Computed values

Task: estimate the PBEsol on r2SCAN geometries result for Au solute in MoP (molybdenum phosphide) (P$\bar{6}$m2, No. 187) (rich limits set by the pure elements or spontaneous vacancies, ignoring other compounds) (remark: the same calculation in r2SCAN missed its lab check).
Answer: equilibrium E$_{a}$ for P-vacancy-assisted diffusion from the ground-state site, Mo-rich 3.37 eV and activation energy for P-vacancy-mediated diffusion at equilibrium under P-rich conditions, referenced to the most stable site 6.40 eV